Computed values

hcp Na by DFT-PBEsol => C33 17.99 GPa, C44 2.72 GPa, νH 0.295, polycrystalline longitudinal elastic wave velocity vl 3.634 km/s, S-wave velocity of the polycrystalline material 1.958 km/s, Debye characteristic temperature from elastic data 198.2 K [observed: Debye temperature = 159 K (hcp, calorimetric); Na (Im-3m): longitudinal speed of sound = 3.305 km/s, transverse speed of sound = 1620 m/s; Na (bcc, Im-3m): Poisson's ratio = 0.342]
antifluorite Li2Se, -2% equibiaxial strain in (111) by PET-OMat-S (machine-learned potential) => strain energy 3.790 meV atom⁻¹, mean biaxial stress (tension positive) -1.706 GPa
CuAu-ordered GaAlN2 by PBE+D3(BJ) => harmonic average of the effective mass of holes over crystal directions 0.517 mₑ
wurtzite ZnO (P63mc), -0.5% biaxial strain in the (0001) plane by HSE06@PBE => calculated band-gap energy 2.58 eV [observed: unstrained ZnO (wurtzite, P63mc): band gap = 3.37 eV (bulk)]
CuAu-ordered InGaP2, +2% equibiaxial strain in (001) by DFT-PBEsol => length of lattice vector a 4.071 Å, unit-cell parameter c 5.574 Å, mass per unit volume 4.430 g/cm³, average nearest-neighbor distance 2.435 Å, d_min(In–first shell) 2.536 Å, longest In–X distance (X = first-shell neighbor) 2.536 Å
trigonal ZrSiC2 (P3m1, No. 156), +2.4% uniaxial deformation along [11-20], cell otherwise fixed by DFT-PBEsol => strain energy 5.926 meV atom⁻¹, axial stress under uniaxial loading (tensile positive) 6.022 GPa
tetragonal YC2 (I4/mmm, No. 139), shear strain of +1.5% between the [001] and [100] directions by DFT-PBEsol (remark: without LO-TO splitting) => maximum zone-center phonon frequency (no LO-TO splitting) 1646 cm^-1
hcp Mg (P63/mmc), +3% biaxial strain in the (0001) plane by DFT-PBEsol => ρph(300 K) in the ab plane 4.537 micro-ohm cm, c-axis resistivity due to electron-phonon scattering at 300 K 4.340 micro-ohm cm, electron-phonon coupling strength λ 0.274, 300 K electron mean free path 22.95 nm [observed: unstrained Mg (P63/mmc): resistivity = 3.94 μΩ cm (single crystal, along c, 300 K); unstrained Mg (hcp, P63/mmc): resistivity = 4.5 μΩ cm (in the basal plane, 293 K), electron–phonon coupling constant = 0.29 (tunnelling, proximity tunnel effect)]
TaTiMo2 (Fm-3m) by DFT-r2SCAN => bulk resistivity at room temperature 14.4 micro-ohm cm
trigonal HfW3Al2C2 (P3m1, No. 156) by DFT-r2SCAN => lowest Γ-point phonon frequency excluding acoustic modes (imaginary reported as negative) 61.11 cm^-1
marcasite FeS2 (Pnnm) by DFT-HSE06 => calculated band-gap energy 2.07 eV
tetragonal ScInN2 (P4/mmm, No. 123), (001) in-plane biaxial strain of -3%, no out-of-plane cell relaxation by PET-OMat-S (machine-learned potential) => strain energy 32.63 meV atom⁻¹, mean biaxial stress (tension positive) -15.47 GPa
trigonal SrZn2N2 (P-3m1, No. 164) by DFT-PBEsol => lowest Γ-point phonon frequency excluding acoustic modes (imaginary reported as negative) 129.2 cm^-1, directionally averaged lattice thermal conductivity κL at 300 K 8.874 W/(m K), lattice thermal conductivity perpendicular to the c axis at 300 K 8.769 W/(m K), lattice contribution to the c-axis thermal conductivity at 300 K 9.086 W/(m K), mean κ_lat of the monoisotopic crystal at T = 300 K 9.099 W/(m K)
α-GeTe (R3m), at 3 GPa by B3LYP (remark: doubtful: the step to a band edge, which was taken from another method's bands, may not hold here) => calculated band-gap energy 0.87 eV [observed: GeTe (R3m) at ambient pressure: optical gap = 0.8 eV (crystalline, approximate absorption edge, probably Burstein-shifted above the true gap)]
BaGe (Cmcm) by DFT-PBE (remark: doubtful) => avg. Fermi velocity vF 3.962 10⁵ m/s
cubic NbO (Pm-3m, No. 221) by PET-OMAD-S (machine-learned potential) (remark: without LO-TO splitting) => maximum zone-center phonon frequency (no LO-TO splitting) 481 cm^-1